DFT results

crystal	symmetry	functional	single-crystal elastic constant C33 [GPa]	single-crystal elastic constant C44 [GPa]	polycrystalline Poisson's ratio ν (Hill average)	longitudinal wave speed c_L in a polycrystal [km s⁻¹]	polycrystalline shear wave velocity [km s⁻¹]	Debye characteristic temperature from elastic data [K]
V4GaGe (vanadium gallium germanide)	P4/mmm, No. 123	GGA-PBEsol	308.8	109.8	0.289	6.507	3.547	496.6